Simulation summary

Q: What does PET-OMat-S (machine-learned potential) give for SiC in R-3m?
A: The elastic constant C44 is 136.3 GPa.

Q: What does MACE-MPA-0 (machine-learned potential) give for BaSnHf2O6 in P4/mmm, tetragonal?
A: The elastic constant C44 is 57.00 GPa, the Poisson's ratio (Hill average) is 0.300, the longitudinal speed of sound in a polycrystal is 5.785 km/s, the transverse speed of sound in a polycrystal is 3.093 km/s and the elastic Debye temperature is 421.1 K.

Q: What does MACE-MPA-0 (machine-learned potential) give for SrNbO2Se in P4/mmm, tetragonal?
A: The elastic constant C44 is 14.84 GPa and the Poisson's ratio (Hill average) is 0.319.

Q: What does PET-MAD-S 1.6+D3(BJ) (machine-learned potential) give for InBNP in P3m1, trigonal?
A: The elastic constant C44 is 23.19 GPa, the Poisson's ratio (Hill average) is 0.322, the longitudinal speed of sound in a polycrystal is 6.434 km/s, the transverse speed of sound in a polycrystal is 3.294 km/s and the elastic Debye temperature is 459.1 K.

Task: estimate the MACE-MPA-0 (machine-learned potential) result for Hf5NbC2N4 in P-3m1, trigonal.
Answer: elastic constant C44 168.7 GPa

Q: What does PET-OMat-S (machine-learned potential) give for body-centered tetragonal zinc monoxide?
A: The elastic constant C44 is 33.67 GPa, the Poisson's ratio (Hill average) is 0.367, the longitudinal speed of sound in a polycrystal is 5.659 km/s, the transverse speed of sound in a polycrystal is 2.593 km/s and the elastic Debye temperature is 370.2 K.
Measurements on ZnO (P63mc) find a longitudinal speed of sound of 6.37 km/s (303 K) and a transverse speed of sound of 2.945 km/s (300 K). Measurements on ZnO (hexagonal, P63mc) find a Poisson's ratio of 0.358 (polycrystal, 293 K). Measurements on ZnO (wurtzite, P63mc) find a Debye temperature of 419.1 K (298 K, from elastic constants, Hill average of single-crystal elastic constants, ultrasonic pulse).

Task: estimate the PET-OMat-S (machine-learned potential) result for Pb6S5Se in P-3m1, trigonal.
Answer: elastic constant C44 40.32 GPa

Task: estimate the SevenNet-l3i5+D3(BJ) (machine-learned potential) result for 6H-ZnS in P63mc (started as P63mc (form 2)).
Answer: elastic constant C44 25.22 GPa and energy relative to the wurtzite structure -6.02 meV/atom

Task: estimate the PET-OMAD-S (machine-learned potential) result for TaNb4CN4 in P-6m2.
Answer: elastic constant C44 164.9 GPa

Q: What does MACE-MPA-0+D3(BJ) (machine-learned potential) give for LaScAl2O6 in P-3m1?
A: The elastic constant C44 is 124.5 GPa, the Poisson's ratio (Hill average) is 0.323, the longitudinal speed of sound in a polycrystal is 7.170 km/s, the transverse speed of sound in a polycrystal is 3.668 km/s and the elastic Debye temperature is 538.1 K.

Q: What does PET-OMAD-S (machine-learned potential) give for wurtzite ZnTe in P63mc?
A: The elastic constant C44 is 19.92 GPa.

Q: What does MACE-MPA-0 (machine-learned potential) give for Ti4FeIr2Ni in R-3m?
A: The elastic constant C44 is 40.42 GPa.